First-principles data

## diethylzinc on a clean niobium (110) surface, coverage 0.81 per nm², reacted: split into ZnC2H5 (on Nb) and C2H5 (on Nb), 1 Zn-C bond opened
rev-vdW-DF2 results
remark: the same calculation in r2SCAN+rVV10 missed its lab check; other products may be lower
energy of reactive adsorption from the gas phase, negative for exothermic adsorption: -2.47 eV

## oxidation of the Si–Ge bond in the SiGe cluster model SiH2(GeH3)-GeH3 by Br2 in aqueous solution, 3 additional explicit water molecules, 1 M etchant, single-step oxidation
ωB97M-V/SMD//B3LYP-D4 results
remark: this method missed its lab check; the change with temperature is unreliable; ωB97M-V's barriers for Ge and SiGe are far above those from measured etch rates
Gibbs free energy barrier at 80 °C (largest rise from the reactants or any preceding minimum): 115.0 kJ/mol
base-10 logarithm of the per-bond Eyring rate in s⁻¹ at 80 °C and an etchant concentration of 1 mol L⁻¹: -4.1

## MgZnO2 [Pmc21], P interstitial defect, ordered phase of the alloy
G0W0 from r2SCAN + r2SCAN relaxation energies results
remark: a lower state may be missing; a charge may not be stable; the host's gap may be too narrow; not converged with the cell's size; not checked against measurements
transition level ε(-/0) measured from the VBM: 4.39 eV

## zinc-blende CdS [F-43m], interstitial Ag
DD-RSH-CAM + a hydrogenic model with r2SCAN's band mass results
remark: a lower state may be missing; less sure for a partly filled d or f shell; this method missed its lab check
transition level ε(0/+) measured from the VBM: 2.65 eV
transition level ε(0/+) measured down from the CBM: 0.03 eV